Calculated properties

formula & symmetry & system & method & defect formation enthalpy ΔH_f [eV] \\
\hline
MgAg2SiTe4 & I-4 & neutral silver vacancy, Ag-rich & r2SCAN+rVV10 & 0.5 \\
YFeGe2O7 & C2/m & neutral O vacancy, O-rich & r2SCAN+U & 3.8 \\
ScRh4In3 & Im-3m & neutral In vacancy, In-rich & DFT (r2SCAN) & 2.2 \\
Ni2CaSi & P63/mmc & neutral nickel vacancy, Ni-rich & DFT (LDA) & 1.1 \\
Mo3Se4 & R-3 & neutral Mo vacancy, Mo-rich & r2SCAN+rVV10 & 2.3 \\
MgCs2Te2 & Ibam & neutral magnesium vacancy, Mg-rich & r2SCAN+rVV10 & 4.1 \\
Ca3Sn2O7 & Cmc21 & neutral O vacancy, O-rich & r2SCAN0 & 5.0 \\
SnZnCu2Te2S2 & C2 & neutral sulfur vacancy, S-rich & r2SCAN+rVV10 & 2.2 \\
Li3FeN2 & Ibam & neutral N vacancy, N-rich & DFT (r2SCAN) & 3.0 \\
CoMn & Pm-3m & neutral cobalt vacancy, Co-rich & DFT (r2SCAN) & 2.6 \\
Ti3ZrN & Pm-3m & neutral nitrogen vacancy, N-rich & DFT (r2SCAN) & 3.9 \\
CuNa4TeO6 & C2/c & neutral oxygen vacancy, O-rich & DFT (r2SCAN) & 3.2 \\
GaV4C2 & Cmcm & neutral carbon vacancy, C-rich & DFT (r2SCAN) & 2.1 \\
RbScW2O8 & P-3m1 & neutral W vacancy, W-rich & DFT (r2SCAN) & 13.0 \\
AuBiO2 & P21/m & neutral oxygen vacancy, O-rich & DFT (r2SCAN) & 2.4 \\
NbNaS6 & Cc & neutral sulfur vacancy, S-rich & DFT (r2SCAN) & 0.5 \\
GaAl4Sb5 & Imm2 & neutral Al vacancy, Al-rich & DFT (r2SCAN) & 3.0 \\
Sc6BiTe5 & C2/m & neutral tellurium vacancy, Te-rich & r2SCAN+rVV10 & 2.8 \\
Pd4Mg3Sb & R-3m & neutral antimony vacancy, Sb-rich & DFT (r2SCAN) & 2.2 \\
CuPdBa2 & Pmmn & neutral copper vacancy, Cu-rich & DFT (r2SCAN) & 0.1 \\
defect chalcopyrite Ga2ZnTe4 & - & neutral gallium vacancy, Ga-rich & r2SCAN+rVV10 & 2.3 \\
ThNiCu & Pmma & neutral Ni vacancy, Ni-rich & DFT (r2SCAN) & 1.1 \\
In3AsS3 & Cm & neutral S vacancy, S-rich & DFT (r2SCAN) & 1.1 \\
La3U2O10 & Cm & neutral O vacancy, O-rich & r2SCAN+U & 1.6 \\